Calculated properties

We ran DFT-r2SCAN on LiAc$_{4}$CuO$_{8}$ (No. 65) and found that its electron occupation of the 2p subshell per oxygen atom is 4.8 and its band center ε_2p − E$_{VBM}$ of occupied O states is -1.54 eV. When BiAlO$_{3}$ (No. 14) is calculated with DFT-r2SCAN, the electron occupation of the 6s subshell per bismuth atom is 1.7, the band center ε_6s − E$_{VBM}$ of occupied Bi states is -8.09 eV, the electron occupation of the 6p subshell per bismuth atom is 1.4, the band center ε_6p − E$_{VBM}$ of occupied Bi states is -3.57 eV, the electron occupation of the 3p subshell per aluminum atom is 0.7 and the band center ε_3p − E$_{VBM}$ of occupied Al states is -3.91 eV. When ScPtAlSi (No. 12) is calculated with DFT-r2SCAN, the electron occupation of the 3d subshell per scandium atom is 1.9, the occupied Sc 3d band centre relative to E$_{F}$ is -2.66 eV, the electron occupation of the 5d subshell per platinum atom is 9.0, the occupied Pt 5d band centre relative to E$_{F}$ is -4.91 eV, the electron occupation of the 3p subshell per aluminum atom is 2.4 and the occupied Al 3p band centre relative to E$_{F}$ is -3.99 eV. We ran r2SCAN+rVV10 on La$_{7}$CuBr$_{12}$ (No. 148) and found that its electron occupation of the 4p subshell per bromine atom is 5.3 and its occupied Br 4p band centre relative to E$_{F}$ is -5.08 eV. When La$_{3}$Mg (No. 12) is calculated with DFT-r2SCAN, the electron occupation of the 5d subshell per lanthanum atom is 2.5, the occupied La 5d band centre relative to E$_{F}$ is -0.91 eV, the electron occupation of the 4f subshell per lanthanum atom is 0.1 and the occupied La 4f band centre relative to E$_{F}$ is -0.56 eV. When La5Au4In (P4/mmm) is calculated with DFT-r2SCAN, the electron occupation of the 5s subshell per indium atom is 1.2, the occupied In 5s band centre relative to E$_{F}$ is -5.29 eV, the electron occupation of the 5p subshell per indium atom is 2.0 and the occupied In 5p band centre relative to E$_{F}$ is -1.41 eV. We ran DFT-r2SCAN on Ca$_{6}$GaGe$_{2}$ (No. 71) and found that its electron occupation of the 4s subshell per gallium atom is 1.7, its occupied Ga 4s band centre relative to E$_{F}$ is -5.39 eV, its electron occupation of the 4p subshell per gallium atom is 3.5, its occupied Ga 4p band centre relative to E$_{F}$ is -0.86 eV, its electron occupation of the 4s subshell per germanium atom is 1.7 and its occupied Ge 4s band centre relative to E$_{F}$ is -7.89 eV. When TlZrF$_{5}$ (No. 14) is calculated with DFT-r2SCAN, the electron occupation of the 2p subshell per fluorine atom is 5.6 and the band center ε_2p − E$_{VBM}$ of occupied F states is -2.73 eV. When Sr$_{5}$Bi$_{2}$OS (No. 123) is calculated with r2SCAN+rVV10, the electron occupation of the 3p subshell per sulfur atom is 5.4 and the band center ε_3p − E$_{VBM}$ of occupied S states is -2.65 eV. We ran DFT-r2SCAN on Sr$_{2}$Pd$_{2}$Ga (No. 15) and found that its electron occupation of the 4d subshell per palladium atom is 9.5, its occupied Pd 4d band centre relative to E$_{F}$ is -3.08 eV, its electron occupation of the 4s subshell per gallium atom is 1.5, its occupied Ga 4s band centre relative to E$_{F}$ is -6.17 eV, its electron occupation of the 4p subshell per gallium atom is 2.7 and its occupied Ga 4p band centre relative to E$_{F}$ is -2.16 eV. We ran DFT-r2SCAN on Sr$_{2}$NdTaO$_{6}$ (No. 14) and found that its electron occupation of the 5d subshell per neodymium atom is 1.3, its band center ε_5d − E$_{VBM}$ of occupied Nd states is -2.17 eV, its electron occupation of the 5d subshell per tantalum atom is 2.3, its band center ε_5d − E$_{VBM}$ of occupied Ta states is -3.04 eV, its electron occupation of the 2p subshell per oxygen atom is 5.1 and its band center ε_2p − E$_{VBM}$ of occupied O states is -1.52 eV. We ran DFT-r2SCAN on Th$_{2}$Ag (No. 140) and found that its electron occupation of the 6d subshell per thorium atom is 3.0, its occupied Th 6d band centre relative to E$_{F}$ is -1.41 eV, its electron occupation of the 5f subshell per thorium atom is 0.4, its occupied Th 5f band centre relative to E$_{F}$ is -0.93 eV, its electron occupation of the 4d subshell per silver atom is 9.6 and its occupied Ag 4d band centre relative to E$_{F}$ is -5.51 eV. When Sr$_{2}$GaTcO$_{6}$ (No. 225) is calculated with DFT-r2SCAN, the electron occupation of the 4s subshell per gallium atom is 0.4, the occupied Ga 4s band centre relative to E$_{F}$ is -8.07 eV, the electron occupation of the 4p subshell per gallium atom is 0.7, the occupied Ga 4p band centre relative to E$_{F}$ is -5.68 eV, the electron occupation of the 4d subshell per technetium atom is 4.6 and the occupied Tc 4d band centre relative to E$_{F}$ is -4.61 eV. When Rb$_{3}$Y$_{3}$TiSe$_{8}$ (No. 166) is calculated with r2SCAN+rVV10, the electron occupation of the 4p subshell per rubidium atom is 6.0, the band center ε_4p − E$_{VBM}$ of occupied Rb states is -10.71 eV, the electron occupation of the 4d subshell per yttrium atom is 1.8, the electron occupation of the 3d subshell per titanium atom is 2.5, the band center ε_3d − E$_{VBM}$ of occupied Ti states is -2.29 eV and the electron occupation of the 4p subshell per selenium atom is 4.8. When Cu$_{14}$AgGa (No. 38) is calculated with DFT-r2SCAN, the electron occupation of the 3d subshell per copper atom is 9.8, the occupied Cu 3d band centre relative to E$_{F}$ is -3.01 eV, the electron occupation of the 4d subshell per silver atom is 9.8, the occupied Ag 4d band centre relative to E$_{F}$ is -5.94 eV, the electron occupation of the 4s subshell per gallium atom is 1.4 and the occupied Ga 4s band centre relative to E$_{F}$ is -7.32 eV. When MnGa$_{2}$AlSe$_{6}$ (No. 15) is calculated with DFT-r2SCAN, the electron occupation of the 4p subshell per selenium atom is 4.6 and the occupied Se 4p band centre relative to E$_{F}$ is -2.95 eV. We ran r2SCAN+U on Er$_{2}$Co(SO$_{4}$)$_{2}$(TeO$_{3}$)$_{2}$ (No. 2) and found that its electron occupation of the 5p subshell per tellurium atom is 1.9, its band center ε_5p − E$_{VBM}$ of occupied Te states is -4.42 eV, its electron occupation of the 3p subshell per sulfur atom is 1.2, its band center ε_3p − E$_{VBM}$ of occupied S states is -7.19 eV, its electron occupation of the 2p subshell per oxygen atom is 4.9 and its band center ε_2p − E$_{VBM}$ of occupied O states is -3.44 eV. We ran DFT-r2SCAN on MgNi$_{14}$Ir (No. 38) and found that its electron occupation of the 3d subshell per nickel atom is 8.8, its occupied Ni 3d band centre relative to E$_{F}$ is -2.23 eV, its electron occupation of the 5d subshell per iridium atom is 8.2 and its occupied Ir 5d band centre relative to E$_{F}$ is -3.48 eV. When Ba$_{2}$CaSn$_{2}$ (No. 12) is calculated with DFT-r2SCAN, the electron occupation of the 5p subshell per barium atom is 6.0, the occupied Ba 5p band centre relative to E$_{F}$ is -14.19 eV, the electron occupation of the 5s subshell per tin atom is 1.7, the occupied Sn 5s band centre relative to E$_{F}$ is -6.72 eV, the electron occupation of the 5p subshell per tin atom is 4.0 and the occupied Sn 5p band centre relative to E$_{F}$ is -1.31 eV. When strontium molybdate(IV) (SrMoO$_{3}$) (No. 2) is calculated with r2SCAN+U, the electron occupation of the 4d subshell per molybdenum atom is 3.8, the band center ε_4d − E$_{VBM}$ of occupied Mo states is -4.31 eV, the electron occupation of the 2p subshell per oxygen atom is 5.1 and the band center ε_2p − E$_{VBM}$ of occupied O states is -4.23 eV. When C17H15NNiO5S (P-1) is calculated with r2SCAN+rVV10, the electron occupation of the 2p subshell per nitrogen atom is 2.9, the band center ε_2p − E$_{VBM}$ of occupied N states is -5.18 eV, the electron occupation of the 1s subshell per hydrogen atom is 0.7, the band center ε_1s − E$_{VBM}$ of occupied H states is -6.02 eV, the electron occupation of the 3d subshell per nickel atom is 8.3 and the band center ε_3d − E$_{VBM}$ of occupied Ni states is -1.82 eV. We ran r2SCAN+rVV10 on C$_{14}$H$_{18}$Br$_{4}$GeN$_{2}$ (No. 64) and found that its electron occupation of the 4p subshell per germanium atom is 1.5, its band center ε_4p − E$_{VBM}$ of occupied Ge states is -3.87 eV, its electron occupation of the 2p subshell per carbon atom is 2.8, its band center ε_2p − E$_{VBM}$ of occupied C states is -4.83 eV, its electron occupation of the 4p subshell per bromine atom is 5.4 and its band center ε_4p − E$_{VBM}$ of occupied Br states is -1.38 eV. We ran DFT-r2SCAN on LaHf$_{2}$F$_{11}$ (No. 72) and found that its electron occupation of the 2p subshell per fluorine atom is 5.5 and its band center ε_2p − E$_{VBM}$ of occupied F states is -1.48 eV. We ran DFT-r2SCAN on ZrRh$_{2}$ (No. 194) and found that its electron occupation of the 4d subshell per zirconium atom is 2.8, its occupied Zr 4d band centre relative to E$_{F}$ is -3.05 eV, its electron occupation of the 4d subshell per rhodium atom is 8.3 and its occupied Rh 4d band centre relative to E$_{F}$ is -2.70 eV.